Calculated properties

Crystal, Space group, Case, Functional, Remark, Result
InGaZnO₄, "P2/m, #10", "vacancy-zinc pair (V_O–Zn_Ga), Ga and Zn ordered in rows, charge 0, spin 1/2, on the O site with 2 Ga and 2 Zn at a mean 1.99 Å, about Cs symmetry, nucleus: In with 6 O at 2.15 to 2.23 Å, 3.56 Å from the atom with the most spin, mean of 2 alike", DD-PBE0 on HSE06 geometries, this charge is never the stable one, C_Q(¹¹⁵In) 185 MHz; Voronoi spin population of the atom 0.003 electrons
bixbyite In₂O₃, "Ia-3, #206", "selenium dopant on an oxygen site, charge +1, spin 1/2, about C1 symmetry, nucleus: In with 5 O at 2.09 to 2.24 Å and 1 Se at 2.90 Å, 2.9 Å from the atom with the most spin", DD-PBE0 on HSE06 geometries, "this charge is never the stable one; the sign means little, as η is near 1", C_Q(¹¹⁵In) 137 MHz